Computed values

OsTeS (110) in P2_13, #198 by r²SCAN+rVV10 -> γ_surf 1.6 J/m2
NaTi5O4 in P63mc, (0001) surface by r²SCAN+rVV10 -> γ_surf 1.3 J/m2
LaCuI4 (102) in P4/nbm, #125 by r²SCAN+D4 -> γ_surf 0.1 J/m2
Se5S in C2, (11-1) surface by r²SCAN+rVV10 (remark: may be polar) -> γ_surf 0.2 J/m2
Cs2BaSiO4 (001) in C2/m, #12 by LDA -> γ_surf 0.6 J/m2
BaCuO2 (101) in Cmcm, #63 by r²SCAN+U+rVV10 -> γ_surf 0.8 J/m2
LaCu3Se3 (010) in Pnma, #62 by r²SCAN+rVV10 -> γ_surf 0.6 J/m2
CrSn3Ge3Te7 (3-2-12) in R3, #146 by r²SCAN -> γ_surf 0.2 J/m2
Nb2GaC MAX phase in P63/mmc, (0001) surface by r²SCAN -> γ_surf 2.4 J/m2
NiCoN (110) in P4/mmm, #123 by r²SCAN -> γ_surf 1.1 J/m2
SrLaAlGeO6 in P4/nmm, (001) surface by r²SCAN -> γ_surf 1.4 J/m2
PdS2 (011) in C2/c, #15 by r²SCAN+rVV10 -> γ_surf 0.8 J/m2
KCuSnTe2 (102) in Pnma, #62 by r²SCAN+rVV10 (remark: may be polar) -> γ_surf 0.3 J/m2
GdLu3O6 in Ia-3, (110) surface by r²SCAN -> γ_surf 1.4 J/m2
Li8TaNb7O24 in R3, (10-11) surface by r²SCAN -> γ_surf 0.9 J/m2
AlZr3N2 (20-21) in P6_3/mmc, #194 by r²SCAN -> γ_surf 1.8 J/m2
RbKMgSnS4 (110) in I222, #23 by r²SCAN -> γ_surf 0.2 J/m2
Nb2ZnN (130) in Cmcm, #63 by r²SCAN -> γ_surf 1.9 J/m2
ReIrSi2 (021) in P2_1, #4 by r²SCAN -> γ_surf 2.1 J/m2
Sr2CaAlO4F (111) in P4/mbm, #127 by r²SCAN -> γ_surf 1.1 J/m2
Ag2ZnSnTe2S2 in Fmm2, (011) surface by r²SCAN+rVV10 -> γ_surf 0.4 J/m2
β-Nb2N (21-31) by r²SCAN -> γ_surf 2.7 J/m2
La2AlRhO6 (12-1) in P2_1/m, #11 by r²SCAN -> γ_surf 1.5 J/m2
ScVCo2Bi2 (103) in I-42d, #122, non-spin-polarized by r²SCAN -> γ_surf 1.5 J/m2